DFT results

Compound  Space group  Functional  Re(ε) at 633 nm  Optical dielectric constant (imaginary part, 633 nm)
Ca6MgGa5  Cmmm, no. 65  DFT-r2SCAN  -6.9  13
ScPd6Au2  P42/mnm, no. 136  DFT-r2SCAN  -2.5  20
Pt3Ge  Cmcm, no. 63  DFT-r2SCAN  -2.9  22
La2AgAu3Ge4  P-4m2  DFT-r2SCAN  1.4  21
Y2Bi  P4/nmm, no. 129  r²SCAN+rVV10  6.1  11
TiPd5Ag2  I4/mmm  DFT-r2SCAN  -4.4  46
La2Mg7  R-3m, no. 166  DFT-r2SCAN  -12  18
Ni2Pt2Cu  Immm, no. 71  DFT-r2SCAN  -15  22
Sc3InN2  P63/mmc, no. 194  DFT-r2SCAN  -0.88  15
Mg2Rh2IrZn5  P4/mbm, no. 127  DFT-r2SCAN  4.5  12
Ca4MgRh  C2/c, no. 15  DFT-r2SCAN  -8.0  7.2
Pd2PtZn  P4/mmm, no. 123  DFT-r2SCAN  -9.2  17
Sr2NiPd3Sn4  P-4m2, no. 115  DFT-r2SCAN  -8.5  10
Ru2GaAl  P4/mmm  DFT-r2SCAN  -2.4  3.5
Mn2RuZnN  P4/mmm, no. 123  DFT-r2SCAN  3.7  29
Pd2AuGa4  C2/m  DFT-r2SCAN  -9.4  13
Sr2ZnGa3  Fmmm, no. 69  DFT-r2SCAN  -8.7  9.3
Y4Pt3Si  Pmm2  DFT-r2SCAN  0.26  17
LaY3Ag4  P4/mmm, no. 123  DFT-r2SCAN  -4.4  7.4
Cu6MgO8  Fm-3m, no. 225  DFT-r2SCAN  5.1  5.8
Mg2Pd2Sn  P4/mbm  DFT-r2SCAN  -18  15
Ta2Co3Au2  R-3m, no. 166  DFT-r2SCAN  2.4  23
SrCu5Ge2  Immm, no. 71  DFT-r2SCAN  -9.5  12
LaRuGa2  Pnma  DFT-r2SCAN  8.7  23